First-principles data

ωB97X-D3(BJ) gives gaseous HF (name: hydrogen fluoride) a F-H distance of 0.922 Å.